Simulation summary

hybrid DFT (HSE06) predicts that triclinic MoNb2O8 (P1) ((001) in-plane biaxial strain of +1.6%) has a theoretical E_gap of 3.48 eV.
rev-vdW-DF2 predicts that ScRhTe (F-43m) has a volume per atom of 21.1 Å3/atom.